DFT results

Sb_6 on α-Al2O3(0001) with 15.3 μ-OH per nm² (hydroxylated surface), lowest form found, unreacted with the surface
functional: HSE06+D3(BJ)//r²SCAN+rVV10
remark: the same calculation in r2SCAN+rVV10 missed its lab check
average adatom–adatom binding energy per atom of the cluster, isolated-adatom reference (positive = attractive): 1.89 eV
E_bind per atom, free-atom reference (positive = stable): 2.49 eV
reaction energy for dissociation into adsorbed fragments of 4 and 2 atoms: 1.22 eV

adsorbed Sb3 cluster on an α-cristobalite SiO2(101) slab with areal densities of 2.4 nm⁻² for OSi(CH3)3 and 2.4 nm⁻² for OH, lowest form found, unreacted with the surface
functional: PBEsol
remark: the same calculation in r2SCAN+rVV10 missed its lab check; an atom lies within the surface; includes the cost of raising sunken adatoms to the surface; the flat form isn't level
average adatom–adatom binding energy per atom of the cluster, isolated-adatom reference (positive = attractive): 2.06 eV

cluster of 6 In atoms on adsorbate-free Si(100) in the p(2×2) buckled-dimer reconstruction, lowest form found, unreacted with the surface
functional: r²SCAN+rVV10
remark: this method missed its lab check; the flat form isn't level
average adatom–adatom binding energy per atom of the cluster, isolated-adatom reference (positive = attractive): 0.34 eV
energy cost of splitting off one atom as an isolated adatom: 0.18 eV
E_bind per atom, free-atom reference (positive = stable): 3.10 eV
reaction energy for dissociation into adsorbed fragments of 4 and 2 atoms: 0.12 eV
reaction energy for dissociation into adsorbed fragments of 3 and 3 atoms: 0.00 eV

cluster of 2 Au atoms on a MoSe2 monolayer, lowest form found, unreacted with the surface
functional: rev-vdW-DF2
remark: the same calculation in r2SCAN+rVV10 missed its lab check
average adatom–adatom binding energy per atom of the cluster, isolated-adatom reference (positive = attractive): 0.87 eV
energy cost of splitting off one atom as an isolated adatom: 1.74 eV
E_form per atom (vs. bulk metal): 1.56 eV
E_bind per atom, free-atom reference (positive = stable): 1.81 eV

Al_3 on hydroxylated m-HfO2(-111) (2.3 terminal and 2.3 bridging OH groups per nm²), lowest form found, unreacted with the surface
functional: PBEsol
remark: the same calculation in r2SCAN+rVV10 missed its lab check; rests on an intact structure that is metastable against reacting with the surface
average adatom–adatom binding energy per atom of the cluster, isolated-adatom reference (positive = attractive): 0.26 eV
energy cost of splitting off one atom as an isolated adatom: 0.63 eV
E_form per atom (vs. bulk metal): 1.24 eV
E_bind per atom, free-atom reference (positive = stable): 2.57 eV

Mg_3 cluster on Ru(0001) fully covered with H occupying the fcc hollow sites, lowest form found, unreacted with the surface
functional: PBEsol
remark: the same calculation in r2SCAN+rVV10 missed its lab check
average adatom–adatom binding energy per atom of the cluster, isolated-adatom reference (positive = attractive): 0.22 eV
energy cost of splitting off one atom as an isolated adatom: 0.52 eV
E_form per atom (vs. bulk metal): -0.04 eV
E_bind per atom, free-atom reference (positive = stable): 1.76 eV

6-atom Mn cluster on TiN(111) capped by 1 ML O occupying the N sites of the following layer, lowest form found, unreacted with the surface
functional: r²SCAN+rVV10
remark: this method missed its lab check; a larger cell may hold a lower, longer shape; an idealized termination
average adatom–adatom binding energy per atom of the cluster, isolated-adatom reference (positive = attractive): -0.06 eV
energy cost of splitting off one atom as an isolated adatom: -0.02 eV
E_bind per atom, free-atom reference (positive = stable): 2.67 eV
reaction energy for dissociation into adsorbed fragments of 4 and 2 atoms: -0.16 eV
reaction energy for dissociation into adsorbed fragments of 3 and 3 atoms: -0.35 eV